| Compound | Case | Theory | Remark | Result |
|---|---|---|---|---|
| α-cristobalite SiO2(101) with a single-silanol surface concentration of 4.9 × 10¹⁴ cm⁻² | reaction O-SiHCl2* + H2 → O-SiH2Cl* + HCl (co-reactant's ligand exchange; following O-H* + SiHCl3 → O-SiHCl2* + HCl; the grafted Si is bonded to one O of the surface), cell area 1.63 nm² | HSE06-D3(BJ)//r2SCAN+rVV10 with a CCSD(T) cluster correction | r2SCAN+rVV10 missed its lab check on barriers | ΔE‡ relative to the adsorbed reactants 2.31 eV; energy of the activated complex with the isolated reactants taken as zero 2.24 eV; reverse activation barrier Ea,r with respect to the adsorbed products 1.44 eV |
| (111)-oriented germanium in which every top surface atom carries one H atom | etch step (*Ge)GeH3 + H2O(g) → *GeH + GeH3(OH)(g) (H2O breaking the last Ge-Ge back bond), cell area 1.25 nm² | rev-vdW-DF2//r2SCAN+rVV10 | r2SCAN+rVV10 missed its lab check on barriers | reaction barrier measured from the adsorbed initial state 1.43 eV; transition-state energy minus the sum of the isolated reactant energies 1.31 eV; reverse activation barrier with respect to the adsorbed final state 0.99 eV; overall activation energy (maximum energy rise from any state to any later state, desorption included) 1.43 eV |
| β-phase Si3N4(0001) at coverages of 6.0 NH2 nm⁻² and 6.0 NH nm⁻² | reaction Ga-N-H* + SiH2Cl2 → Ga-N-SiH2Cl* + HCl (next cycle's ligand exchange; following N-H* + GaMe3 → N-GaMe2* + CH4 and then N-GaMe2* + NH3 → N-GaMe(NH2)* + CH4 and then N-GaMe(NH2)* + NH3 → N-Ga(NH2)2* + CH4; the grafted Ga is bonded to one N and one NH2 of the surface), cell area 1.50 nm² | RPBE//r2SCAN+rVV10 | r2SCAN+rVV10 missed its lab check on barriers; a higher saddle may lie on the way | ΔE‡ relative to the adsorbed reactants 0.84 eV; energy of the activated complex with the isolated reactants taken as zero 0.25 eV; reverse activation barrier from an intermediate 0.74 eV; overall activation energy (maximum energy increase from any state to any later state, including desorption) 0.86 eV |